Computed values

Cl segregated at the Σ5 (310)[001] symmetric tilt grain boundary in fcc Rh, on a Rh site at a distance of 0.4 Å from the grain boundary plane, 1 solute atom per 0.91 nm² of boundary by r²SCAN (remark: this method missed its lab check) -> segregation energy relative to a substitutional site in bulk Rh (negative = favorable segregation) -1.62 eV